With r2SCAN+rVV10, we obtain for initially bare tetragonal SrTiO3(001), TiO2-ended, after replacing 2.5 O per nm² by S (surface unit cell of 1.21 nm²) (remark: a rebuilt layer, which a real surface needn't reach) a shift of the vacuum level from the unmodified surface, relative to the potential deep in the slab of -0.13 eV.
With RPBE//r2SCAN+rVV10, we obtain for GaN(10-10) bearing one F on each top Ga and one H on each top N, with 1.0 × 10¹⁴ N cm⁻² replaced by 3 F each (surface unit cell of 0.99 nm²) (remark: a rebuilt layer, which a real surface needn't reach) a shift of the vacuum level from the unmodified surface, relative to the potential deep in the slab of 0.33 eV.